Calculations on tetragonal Sr6CN2Te (P4/mmm) with PBEsol yield a lowest ω_opt(Γ) (< 0 if imaginary) of -182.7 cm-1.
With LDA, we obtain for wurtzite CdSe (P63mc) (+2.25% shear strain between [11-20] and [1-100]) a lowest ω_opt(Γ) (< 0 if imaginary) of 32.90 cm-1.
With GFN1-xTB (tight binding), we obtain for orthorhombic GaB5N4As2 (Amm2) a lowest ω_opt(Γ) (< 0 if imaginary) of -234.7 cm-1.
Calculations on BeTeO4 (I-4) with r2SCAN yield a lowest ω_opt(Γ) (< 0 if imaginary) of 157.5 cm-1.
Calculations on 1T-SnSe2 (P-3m1) (+0.5% axial strain in the [1-100] direction) with LDA yield a lowest ω_opt(Γ) (< 0 if imaginary) of 129.5 cm-1.
With PET-OMat-S (machine-learned potential), we obtain for orthorhombic FeCoNi2 (Pmm2) a lowest ω_opt(Γ) (< 0 if imaginary) of 114.2 cm-1.
Calculations on orthorhombic PbF2 with r2SCAN yield a lowest ω_opt(Γ) (< 0 if imaginary) of 23.59 cm-1, a mean high-frequency relative permittivity of 3.434 and a directionally averaged long-wavelength refractive index of 1.853. In experiments on it, the refractive index is 1.847 (at 589 nm, 9-coordinate polymorph). In experiments on PbF2 (phase not stated), the electronic permittivity is 3.08.
Calculations on rhombohedral Li2TiWO6 (R3) with PET-OMat-S+D3(BJ) (machine-learned potential) yield a lowest ω_opt(Γ) (< 0 if imaginary) of 163.6 cm-1.
Calculations on As2GaAlN4 (P3m1) with r2SCAN yield a lowest ω_opt(Γ) (< 0 if imaginary) of -27.30 cm-1.
Calculations on a 2D slab of GaS (uniaxial strain of +1% in the sheet plane, transverse to the shortest primitive vector) with PBE+D3(BJ) yield a lowest ω_opt(Γ) (< 0 if imaginary) of 70.17 cm-1.
With PET-OMAD-S (machine-learned potential), we obtain for tetragonal Hf2HgN2 (P4mm) a lowest ω_opt(Γ) (< 0 if imaginary) of -34.27 cm-1.
Calculations on orthorhombic Sr2AuC (Cmcm) with PET-MAD-S 1.6 (machine-learned potential) (remark: doubtful: it relaxed to a cell whose proportions differ from the given one's by over 8%) yield a lowest ω_opt(Γ) (< 0 if imaginary) of 26.96 cm-1.